Calculated properties

cubic BAs (space group F-43m), Ti on B's site, charge +1, atom: B with 4 As at 2.07 to 2.11 Å and 1 Ti at 2.70 Å, 2.7 Å from the defect
functional: PBEsol ΔSCF on r²SCAN geometries
remark: such values missed their lab check, which had only other elements
B 1s BE shift vs. pristine crystal: 0.57 eV

4H-carborundum (space group P6_3mc), pair made of a B atom occupying a Si lattice site and an interstitial F atom, 4H polytype, charge 0, on the Si site with 4 C at 1.89 to 1.90 Å, atom: B with 1 F at 1.52 Å and 3 C at 1.67 to 1.72 Å, part of the defect
functional: PBEsol ΔSCF on r²SCAN geometries
remark: such values missed their lab check, which had only other elements
ΔEB(B 1s) relative to B_Si (q = -1): 1.48 eV

SiO2(101) (α-cristobalite, single SiOH: 4.9 nm⁻²), B atom (bonded to 3 Cl, and to O of the surface) of intact adsorbed BCl3, adsorbed at an areal density of 0.61/nm²
functional: r²SCAN ΔSCF on r²SCAN+rVV10 geometries
remark: not checked against measurements
shift in B 1s core ionisation energy relative to boron attached to 3 Cl in BCl3 gas: -1.04 eV
initial-state part of BE(B 1s) − BE(1s of B bonded to 3 Cl in BCl3 gas): -0.25 eV
electronic relaxation part of the boron 1s XPS shift, referenced to B attached to 3 Cl in BCl3 vapour: -0.79 eV

c-boron nitride, pair made of a Si atom occupying a B lattice site and a N vacancy defect, charge +2, atom: B with 3 N at 1.49 to 1.50 Å, 1.8 Å from the defect
functional: PBEsol ΔSCF on r²SCAN geometries
remark: such values missed their lab check, which had only other elements
B 1s BE shift vs. pristine crystal: 1.34 eV